We ran transition-state theory on rev-vdW-DF2 with r²SCAN+rVV10's prefactor on an isolated Na atom on a single WSe2 layer (remark: the same calculation in r2SCAN+rVV10 missed its lab check on barriers; only a scale, as the barrier is under 3 kT) and found that its single-path hopping rate in the most favorable direction at 25 °C is 4.2e+11 s⁻¹, its single-path hopping rate in the most favorable direction at 100 °C is 6.1e+11 s⁻¹, its single-path hopping rate in the most favorable direction at 250 °C is 9.2e+11 s⁻¹ and its single-path hopping rate in the most favorable direction at 400 °C is 1.2e+12 s⁻¹.
We ran r²SCAN with HSE06 band edges on Au in an interstitial position in ZrSiO4 (space group I41/amd, #141) (remark: a lower state may be missing; the guest may have taken a host atom's site; the carriers may be the host's own; a further charge may be stable) and found that its lowest stable charge state is -1 e.
We ran PBEsol on the band of the antisymmetric C-H stretch of CH3 bonded to Pt (6 modes per cell) at the reacting site after the step Pt(MeCp)Me3 → C9H15Pt* + H* (Pt(MeCp)Me3 dissociates at a C-H bond of the ring's methyl) on pristine Ru(0001) (1.0 nm² cell) (remark: the product may have lower forms) and found that its ⟨d⟩ of the stretching bonds is 1.102 Å.
When an O atom (of a hydroxyl; neighbours Zn at 2.04 Å (which has 4 O), Zn at 2.05 Å (4 O), Zn at 2.12 Å (4 O); H at 0.979 Å; 0.98 Å from the defect) at interstitial H (charge +1; as a hydroxyl; nearest metals Zn at 2.3 Å, Zn at 2.4 Å, Ga at 2.5 Å, Zn at 2.5 Å and Zn at 2.5 Å) in amorphous Ga-Zn-O with Ga:Zn = 1:2 (1 eV broadening, energy scale calibrated to ZnO's measured peak) is calculated with r²SCAN with a full core hole (remark: such values missed their lab check; a learned potential made the glass), the oxygen K-edge XAS onset (0.25 Mb cross-section threshold) is 533.70 eV, the normalized first moment of the O K-edge XAS spectrum over 528–548 eV is 539.27 eV, the energy position of peak 1 of 2 in the O K-edge X-ray absorption near-edge structure is 536.6 eV and the position of the 2nd of 2 oxygen K-edge absorption peaks is 538.8 eV.
When the etch step (*N)2(*NH)Si(OH) + H2O(g) + NH3(g) → (*N)2Si(OH)2···*NH2 + NH3(g) (H2O adding across the Si-N back bond (to *NH), with NH3 as the proton's relay) on (0001) surface of β-Si3N4 terminated by NH2 (6.0 nm⁻²) and NH (6.0 nm⁻²) (1.50 nm² cell) is calculated with HSE06-D3(BJ)//r²SCAN+rVV10 (remark: r2SCAN+rVV10 missed its lab check on barriers; a higher saddle may lie on the way; a lower path may exist; the saddle covers only a later part of the step; the saddle covers only part of the step), the backward activation energy E_a,b (adsorbed products as reference) is 1.01 eV.
When an O atom (bonded to 1 Ga and 2 Zn at 1.82 to 1.95 Å) (the highest in coupling of 3 such) in amorphous Ga-Zn-O with Ga:Zn = 1:1 (defect-free, quenched sample 5) is calculated with r²SCAN with semicore states (remark: such values missed their lab check; a learned potential made the glass), the ¹⁷O quadrupolar coupling constant C_Q is 4.97 MHz.
We ran PBE0-D3(BJ) on r²SCAN+rVV10 geometries on the reaction Zn-O + CH3OH → Zn-OCH3 + H-O of one molecule with one Zn-O bond in a-InGaZnO4 (at one 1.97 Å bond picked for a low transition state, with the attacked Zn bonded to 4 O, and the leaving O to 2 Zn and 2 In at angles of 84°, 113° and 166° to the bond) (remark: a learned potential made the glass; the highest of 2 saddles; a higher saddle may lie on the way) and found that its computed Γ-point band gap of the cell at the transition state is 3.35 eV.
We ran harmonic transition-state theory on r²SCAN+rVV10//rev-vdW-DF2 on AlH(CH3)2Cl* + Cu* → Al(CH3)2Cl* + CuH* on θ-CuAl2(101) with mixed Al/Cu termination (remark: the same calculation in rev-vdW-DF2 missed its lab check on barriers; the saddle has no imaginary mode on a rigid slab) and found that its log10 k_b (s⁻¹ per site, unit coverages) at 300 °C is 8.1.
When N on O's site next to P on Ge's site in α-quartz GeO2 (space group P3121) (charge 0) is calculated with r2SCAN, the average net Bader charge of 2 oxygen atoms at a distance of 2.0 Å from the defect centre is -1.44 e, the Bader charge on a single O atom at 2.1 Å from the defect centre is -1.43 e, the Bader charge on a single Ge atom at 2.3 Å from the defect centre is 2.44 e, the Bader charge on a single Ge atom at 3.0 Å from the defect centre is 2.53 e, the Bader charge on a single O atom at 3.0 Å from the defect centre is -1.26 e and the average net Bader charge of 2 oxygen atoms at a distance of 3.3 Å from the defect centre is -1.25 e.
When GaEt3 adsorbed on Si(111), with one Cl on each top Si atom (coverage 0.87 per nm², intact) is calculated with HSE06-D3//r²SCAN+rVV10 (remark: not checked against measurements), the electronic adsorption energy ΔE_ads, exothermic negative is -0.58 eV.
When interstitial Li in α-quartz SiO2 (space group P3221) (charge +1, C2 symmetry) is calculated with RPBE at r²SCAN's lattice, the ⟨d(Li–O)⟩ over 4 O neighbors of the defect Li is 1.966 Å.
We ran RPBE//rev-vdW-DF2 on SiH3(ads) on Mo(110) with an initial acetylacetonate coverage of 2.3 per nm² (1.75 nm² cell, acac: acetylacetonate) (remark: the same calculation in rev-vdW-DF2 missed its lab check on clean surfaces; the layer has a lower arrangement that the search missed; the clean surface's cell may differ in width) and found that its ΔΔE_ads vs. clean surface (positive = weaker binding) is 0.53 eV.